Computed values

tetragonal ordered W₀.₇₅Mo₀.₂₅O₃ in P4, #75 by GGA-PBEsol (remark: doubtful) -> hole effective mass (harmonic mean over directions) 1.775 m_0
monoclinic Ag₂CuSn in P2₁/m, #11, (100) biaxial strain, ε = +4.5% by LDA -> N(E_F) 0.261 states/eV per atom, strain energy 22.30 meV/atom, direction-averaged in-plane stress σ_ip (positive for tension) 4.317 GPa
monoclinic SnMoTe₄ in P2/m, #10 by PET-OMat-S (machine-learned potential) (remark: doubtful: it includes the strain energy of another functional's geometry) -> E_f -0.09 eV/atom
Cu₂WS₄, two-dimensional structure, biaxial in-plane strain ε = +4% by r²SCAN (remark: without LO-TO splitting) -> highest optical phonon frequency at Γ 458 1/cm